Calculated properties

DD-r²SCANH run on tetragonal magnesium germanium phosphide (MgGeP2) [I-42d, No. 122], Ag_Mg, 6.25% Ag (remark: doubtful) finished: net spin moment of the cell = 1 μB
r2SCAN meta-GGA run on hexagonal SnGe5 [P6_3mc, No. 186], As_Ge (site 4 of 5), 1 in 40 (remark: doubtful: the moment doesn't fit the electron count, so bands are partly filled on this k-mesh) finished: net spin moment of the cell = 0.509 μB, largest spin moment on one atom = 0.031 μB
r2SCAN meta-GGA run on trigonal Ga2AlBP4 [P3m1, No. 156], P_Al^×, 32-atom cell (remark: doubtful) finished: net spin moment of the cell = 0.222 μB, largest spin moment on one atom = 0.049 μB
TASK run on wurtzite zinc selenide [P6_3mc, No. 186], Cr_Zn, 1 in 18 finished: net spin moment of the cell = 4 μB, largest spin moment on one atom = 3.604 μB
r2SCAN meta-GGA run on ε-iron monosilicide [P2_13, No. 198], Ge_Fe, 1 in 16 (remark: doubtful: the moment doesn't fit the electron count, so bands are partly filled on this k-mesh) finished: net spin moment of the cell = 10.66 μB, largest spin moment on one atom = 1.704 μB
BEEF-vdW run on tetragonal Na2TiGeO5 [P4/nmm, No. 129], In_Ge, 1 in 4 finished: net spin moment of the cell = 1 μB, largest spin moment on one atom = 0.081 μB
vdW-DF2 run on tetragonal CsMgTlF4 [I4mm, No. 107], V_F^× (2-fold site), 35-atom cell finished: net spin moment of the cell = 0.998 μB, largest spin moment on one atom = 0.054 μB
GGA-PBEsol run on trigonal SnHgS2 [P3m1, No. 156], Bi_S (site 1 of 2), 1 in 18 (remark: doubtful) finished: net spin moment of the cell = 0.500 μB, largest spin moment on one atom = 0.118 μB
GGA-PBEsol run on monoclinic Ba2OsHO6 [Cm, No. 8], V_O^× (site 5 of 5), 30-atom cell (remark: not the ground state; doubtful: the cell isn't fully relaxed) finished: net spin moment of the cell = 4.994 μB, largest spin moment on one atom = 0.774 μB
r²SCAN+rVV10 run on tetragonal MnGaGe [P4/nmm, No. 129], Pb_Ga, 1 in 8 (remark: doubtful) finished: net spin moment of the cell = 26.11 μB
r²SCAN+D3(BJ)-ATM run on tetragonal V2SiO5 [I4_1/amd, No. 141], Cd_V, 1 in 8 finished: net spin moment of the cell = 13 μB, largest spin moment on one atom = 1.754 μB
GGA-PBEsol run on benitoite-type BaSi4O9, Rh_Si (4-fold site), 1 in 8 finished: net spin moment of the cell = 1 μB, largest spin moment on one atom = 0.434 μB
GGA-PBEsol run on LiMgFeO3 [C2], Mn substituting for Fe, 1 in 8 finished: net spin moment of the cell = 1 μB, largest spin moment on one atom = 3.761 μB
sX-LDA run on Bi2O2S [C2/c], Pb substituting for Bi, 1 in 16 (remark: doubtful) finished: net spin moment of the cell = 1 μB
GGA-PBEsol run on hexagonal Gd3FeAlS7 [P6_3, No. 173], V_S^× (site 3 of 3), 24-atom cell finished: net spin moment of the cell = 44 μB, largest spin moment on one atom = 6.877 μB
GGA-PBEsol run on trigonal RbK2I3 [P-3m1, No. 164], V_I^× (next to 3 K and 3 Rb), 24-atom cell (remark: doubtful: the moment doesn't fit the electron count, so bands are partly filled on this k-mesh) finished: net spin moment of the cell = 0.900 μB, largest spin moment on one atom = 0.008 μB
optPBE-vdW run on matlockite-type calcium hydride chloride, O_Cl, 1 in 16 finished: net spin moment of the cell = 0.998 μB, largest spin moment on one atom = 0.614 μB
mBEEF run on triclinic Ga2TeSe [P-1, No. 2], Cd_Ga (site 3 of 4), 1 in 16 (remark: doubtful: the moment doesn't fit the electron count, so bands are partly filled on this k-mesh) finished: net spin moment of the cell = 0.556 μB, largest spin moment on one atom = 0.036 μB
BEEF-vdW run on monoclinic Mg3CdZn2Se6 [Cm, No. 8], P_Se (site 2 of 6), 1 in 18 finished: net spin moment of the cell = 0.998 μB, largest spin moment on one atom = 0.266 μB
r²SCAN+rVV10 run on cubic indium germanate, As_O (4-fold site), 1 in 28 finished: net spin moment of the cell = 1 μB, largest spin moment on one atom = 0.273 μB
DFT-LDA run on Al4PAsSb2 [R3m], Ge substituting for Al (next to 1 As and 3 P), 1 in 16 (remark: doubtful) finished: net spin moment of the cell = 0.333 μB, largest spin moment on one atom = 0.039 μB
GGA-PBEsol run on orthorhombic copper zinc silicon sulfide (Cu2ZnSiS4) [Pmn2_1, No. 31], W_Si, 1 in 4 finished: net spin moment of the cell = 2 μB
r2SCAN meta-GGA run on monoclinic Mg3GaAlN4 [Cc, No. 9], V_Mg^× (site 1 of 3), 36-atom cell (remark: doubtful: the cell isn't fully relaxed) finished: net spin moment of the cell = 0.094 μB, largest spin moment on one atom = 0.259 μB
TASK run on Zr2N2O [I4/mmm], neutral Zr interstitial, 25-atom cell (remark: doubtful: the moment doesn't fit the electron count, so bands are partly filled on this k-mesh) finished: net spin moment of the cell = 1.675 μB, largest spin moment on one atom = 0.697 μB
optB88-vdW run on CaFeSbO5 [C2/c], Cd substituting for Fe, 1 in 4 finished: net spin moment of the cell = 6 μB, largest spin moment on one atom = 3.865 μB
CAM-B3LYP run on orthorhombic Zr2I5Cl [Amm2, No. 38], Te_I (site 2 of 3), 5% Te (remark: doubtful) finished: net spin moment of the cell = 1 μB
GGA-PBEsol run on orthorhombic Ga3B2As5 [Imm2, No. 44], V_As^× (next to 2 B and 2 Ga), 50-atom cell (remark: doubtful: it relaxed to a cell whose proportions differ from the given one's by over 8%) finished: net spin moment of the cell = 0.834 μB, largest spin moment on one atom = 0.160 μB
GGA-PBEsol run on B-vanadium pentoxide, Mo_V, 1 in 12 (remark: doubtful) finished: net spin moment of the cell = 0.210 μB, largest spin moment on one atom = 0.025 μB
GGA-PBEsol run on akimotoite (magnesium metasilicate), In_Si, 1 in 8 finished: net spin moment of the cell = 1 μB, largest spin moment on one atom = 0.085 μB
GGA-PBEsol run on orthorhombic scandium oxyfluoride (ScOF) [Fddd, No. 70], Ti_Sc, 1 in 8 finished: net spin moment of the cell = 1 μB, largest spin moment on one atom = 0.630 μB
r2SCAN meta-GGA run on ilmenite-type calcium stannate, Nb_Sn, 1 in 8 finished: net spin moment of the cell = 1 μB, largest spin moment on one atom = 0.484 μB
DFT-LDA run on orthorhombic SrSnO3 [Pnma], Bi substituting for Sn, 1 in 8 (remark: doubtful: the moment doesn't fit the electron count, so bands are partly filled on this k-mesh) finished: net spin moment of the cell = 0.896 μB, largest spin moment on one atom = 0.147 μB